At the ωB97M-V//ωB97X-D3(BJ) level, the gas-phase ion-pair formation e⁻ + Mo(CO)3(PMe3) → Mo(CO)3⁻ + PMe3⁺ + e⁻ (remark: not checked against measurements) shows a 0 K thermochemical threshold energy of 8.42 eV.
According to HISS, a S dopant on a N site in beta-Si3N4 (on the N site with 3 Si neighbours at a mean 1.73 Å, net spin 0 μB at charge +1 and 1 μB at charge 0) (remark: one charge is never the lowest (negative U); this method missed its lab check) has a (+/0) donor level above the valence band of 4.78 eV and a (+/0) donor level below the conduction band of 1.84 eV.
According to rev-vdW-DF2, MoF5* dissociation to MoF4* and F* on the Mo/N termination of β-Mo2N(001) (remark: it probably has a faster way to split) has a stretched Mo-F bond length in the TS geometry (bond breaking) of 3.03 Å, an absolute value of the transition-state imaginary frequency, frozen slab of 102 cm⁻¹, a net Bader charge of the adsorbate at the transition state of -1.67 e and a change in forward activation energy on including zero-point energy of -0.03 eV.
At the B2GP-PLYP-D3(BJ)//ωB97X-D3(BJ) level, gaseous BCl(NH3) (name: amminechloroboron) (remark: not checked against measurements; the ion is at best metastable; a dipole-bound anion wouldn't show in this basis) shows an adiabatic electron affinity EA_ad (anion fragments into a weakly bound complex) of -0.03 eV.
At the rev-vdW-DF2//r2SCAN+rVV10 level, the reaction [C2H3O2]* + Ru(cymene)(chd) → [C2H3O2]Ru(cymene)* + chd (Ru(cymene)(chd) = (1,3-cyclohexadiene)(p-cymene)ruthenium) at a full inhibitor layer of acetic acid (bound by AcOH + OH* → C2H3O2* + H2O; 0.7 per nm²) on methylated amorphous SiO2 (a model of SiOCH), with 2.8 Si-CH3 and 1.4 OH per nm² (1.45 nm² cell) (remark: not checked against measurements; one patch of a glass that a learned potential made; the slab may have a lower form) shows a reaction energy from the separated reactants to the separated products of 2.10 eV.
According to RPBE//r2SCAN+rVV10, the etch step (*Si)2(*SiCl)SiCl + HF(g) → (*Si)2SiClF + *SiHCl (HF breaking the Si-Si dimer bond) on Si(100)-(2×1), with one Cl on each dimer atom (1.18 nm² cell) (remark: r2SCAN+rVV10 missed its lab check on barriers) has a barrier height ΔE‡ above the adsorbed pre-reaction complex of 2.05 eV, an E(TS) − E(separated reactants) of 2.07 eV and a reverse activation barrier of 1.85 eV.
According to transition-state theory on rev-vdW-DF2//r2SCAN+rVV10, the reaction RuO4 → RuO3* + O* on bare tetragonal W2N(001), of the β-Mo2N type (1.46 nm² cell, gas at 10 Pa) (remark: this method missed its lab check on sticking probabilities; a higher saddle may lie on the way; a structure isn't fully relaxed; its electronic state is in doubt; other bonds change too; the product is barely a minimum; the saddle may be that of another motion; the slab has a lower form) has a base-10 logarithm of the reverse rate coefficient in s⁻¹ at 250 °C of 12.3.
At the DFT-r2SCAN level, BaPtAs in P213 (r2SCAN structure) (remark: without dispersion, so weakly bound layers or chains may lie too far apart) shows a specific Sharvin conductance, (001) plane of 0.108 ×10¹⁵ S/m², a specific Sharvin conductance, (110) plane of 0.108 ×10¹⁵ S/m² and a specific Sharvin conductance, (111) plane of 0.109 ×10¹⁵ S/m².
At the r2SCAN-D4/SMD//B3LYP-D4 level, Ga2O3 etching in water (cluster Ga(OH)2(H2O)-OGa(OH)2(H2O), Ga-O bond broken by 2 HF) (3 further explicit waters, etchant at 1 mol/L, its parts already together, a path on which the metal first binds the new group) (remark: this method missed its lab check; includes the metal's uptake of water; the metal may hold too few waters; forms with a further bridge, which can be much lower, were left out) shows a ΔG(separated reactants → product complex) at 25 °C of -47.9 kJ mol⁻¹.
According to r2SCAN+rVV10//rev-vdW-DF2, HI adsorbed on the Ir(111) surface (remark: the same calculation in rev-vdW-DF2 missed its lab check on binding energies; some starts fell apart, so it may be short-lived) has a harmonic Gibbs free energy of adsorption at 10 Pa and 200 °C of 0.19 eV, a harmonic Gibbs free energy of adsorption at 10 Pa and 300 °C of 0.40 eV and a harmonic Gibbs free energy of adsorption at 10 Pa and 400 °C of 0.60 eV.
At the harmonic transition-state theory on RPBE//rev-vdW-DF2 level, splitting of Rh(PF3)4* into co-products Rh(PF3)3* and PF3* on the (111) face of rhodium (remark: a bond is so stretched that an adsorbate may be little more than its pieces) shows a common logarithm of the rate constant of the back reaction in s⁻¹ per site, at 300 °C and unit coverages of -6.6.
At the RPBE//rev-vdW-DF2 level, MoCl4* → MoCl3* + Cl* on Mo(111) (remark: it probably has a faster way to split; the saddle is mainly another motion than the bond's breaking; further bonds break past the saddle) shows an E_a from the adsorbed reactant of 0.11 eV and an apparent activation energy relative to the gas-phase reactant of -3.69 eV.
According to r2SCAN+rVV10, SiF4 adsorption on chlorinated monoclinic HfO2(-111) bearing 2.3 μ1-Cl and 6.9 μ2-Cl per nm² (coverage 0.76 per nm², intact) has an E_def(surface) of 0.00 eV, a molecular deformation energy on adsorption of 0.01 eV, an interaction term of the adsorption energy, with adsorbate and surface in their deformed geometries of -0.30 eV, an E_ads,nl (nonlocal dispersion part of the adsorption energy) of -0.17 eV, a change in zero-point energy upon adsorption of 0.01 eV and a highest-frequency harmonic mode of the adsorbate of 1030 cm⁻¹.
According to DFT-r2SCAN, B2 LuZn in Pm-3m (r2SCAN structure) has a specific Sharvin conductance, (001) plane of 0.632 ×10¹⁵ S/m², a specific Sharvin conductance, (110) plane of 0.708 ×10¹⁵ S/m² and a specific Sharvin conductance, (111) plane of 0.716 ×10¹⁵ S/m².
According to r2SCAN+rVV10, B-substituted AlN in the layered hexagonal phase, kept flat, with B at 8.33% cation-site occupancy (clamped to the wurtzite phase's (0001) plane at 0% biaxial strain, one quasi-random Al44B4N48 cell) (remark: not checked against measurements) has a ΔE relative to the wurtzite film of 399.9 meV per formula unit.
According to DFT-HSE06, polar orthorhombic ZrO2 (space group 29) with cation-site Sc at 18.8% and compensating O vacancies on 4.69% of the O sublattice (stress-free, one quasi-random Zr26Sc6O61 cell) (remark: not checked against measurements; the polar phase is strongly distorted; a more distorted form of the stress-free polar phase is lower) has a polycrystalline bulk modulus in the Hill approximation of 167 GPa and a Hill shear modulus, G_H of 68 GPa.